Compound, Space group, Case, Functional, Remark, Result
bare (111) face of Cu2O, -, "intact adsorbed acetic acid, adsorbate coverage of 0.81 per nm²", r2SCAN on r2SCAN+rVV10 geometries, "another termination may be more stable; the surface is metastable, as it has a lower form; includes a rearrangement of the slab", shift of the vacuum level by the adsorbate (relative to the adsorbate-free surface) -0.82 eV
acid dissociation [Pt(C2H8N2)(H2O)2]²⁺ ⇌ [Pt(C2H8N2)(OH)(H2O)]⁺ + H⁺ in water, -, "ligand, in any protonation state: ethylenediamine", ωB97M-V/SMD//B3LYP-D4 with 12 explicit outer waters, this method missed its lab check; the method's mean absolute error on like measurements is 1.6 log units, pKa at 25 °C 5.4; standard Gibbs energy of reaction at 25 °C 31.0 kJ/mol
ZnO, P63mc, "B4 phase, fixed isotropic pressure 4 GPa, tensile axis [0001], all other stresses relaxed, hydrostatic state as the reference for stress and strain", r²SCAN, not checked against measurements, ideal tensile strength (first peak of the true stress) 34.8 GPa; engineering tensile strain at the peak stress 20 %
clean rutile SnO2(110) surface with 3.1 H nm⁻² adsorbed, -, surface unit cell of 1.29 nm², r2SCAN+rVV10, "a rebuilt layer, which a real surface needn't reach; electrons probably enter the slab's conduction band, so it's sensitive to the cell and method; from a provisional projection; sensitive to the slab's thickness", mean H-O ICOHP (added H bonded to 1 O) -9.24 eV; mean H-O bond order ICOBI (added H bonded to 1 O) 0.79
hexagonal La2O3, P-3m1, "Fe on La's site, net spin 5 μB at charge 0 and 4 μB at charge -1", HSE06, the host also self-traps holes; such energies were too low in their lab check, vertical emission energy if radiative (hole capture at charge -1) 1.30 eV; vertical photoionization energy (hole release from charge 0) 4.42 eV
zinc interstitial in amorphous W4N, -, "initially placed in the largest voids and relaxed, averaged over sites", r²SCAN, a learned potential made the glass, Bader charge of Zn (at rest) -0.06 e; Bader volume of Zn (at rest) 11.8 Å³; magnetic moment of Zn (at rest) 0 μB; distance from Zn to its nearest atom (at rest) 2.16 Å
H2O adsorbate on Ir(111) with an existing adlayer of 1.9 C5H4Me per nm², -, 1.61 nm² surface supercell, optB88-vdW//rev-vdW-DF2, the same calculation in rev-vdW-DF2 missed its lab check on clean surfaces; the clean surface's cell may differ in width; it binds differently on the clean surface, change in adsorption energy from the clean surface (positive if weaker) 0.06 eV
amorphous In-Ga-O with In:Ga = 1:2, -, "O atom (bonded to 3 Ga; 2.57 Å from the defect) at an O vacancy (charge +2; the missing O was bonded to 2 Ga; nearest metals Ga at 1.9 Å, Ga at 2.7 Å, Ga at 2.8 Å, In at 2.8 Å and Ga at 3.1 Å)", LAK on r2SCAN geometries, such values missed their lab check; a learned potential made the glass, quadrupole coupling C_Q of ¹⁷O 6.28 MHz